- SiH3SiHSiH3 adsorbed on the CO-precovered Si-terminated CoSi2(111) surface (3.6 CO/nm²), periodic surface cell of 1.12 square nanometres: rev-vdW-DF2 (remark: an adsorbed state may be short-lived) shortest bond from adsorbate Si to surface Co 2.37 Å, shortest bond from adsorbate Si to surface Si 2.64 Å, longest Si-H bond length within the adsorbate 1.51 Å, longest Si-Si bond length within the adsorbate 2.41 Å
- adsorbed SiH2I on CoSi(100) (mixed Co/Si termination, CH2CHCH2 precoverage 3.4 nm⁻²), periodic surface cell of 1.17 square nanometres: rev-vdW-DF2 (remark: the layer rearranges into a higher form than its reference, and a lower one may exist) shortest bond from adsorbate Si to surface Co 2.19 Å, shortest bond from adsorbate Si to surface Si 2.63 Å, shortest bond from adsorbate H to surface Co 1.55 Å, shortest bond from adsorbate I to surface Co 2.71 Å, longest Si-H bond length within the adsorbate 1.79 Å, Si-I bond length within the adsorbate 2.67 Å